Calculated properties

Crystal  Symmetry  System  Functional  Remark  Result
4H-ZnS  -  scandium replacing zinc (ScZn) (site 2 of 2), substitution level 1/16  AM05  doubtful: the moment doesn't fit the electron count, so bands are partly filled on this k-mesh  total spin moment per cell 0.890 μB; maximum local spin moment 0.502 μB
CoPtCu  I4mm  -  hybrid DFT (HSE06)  -  computed band-gap energy 0.00 eV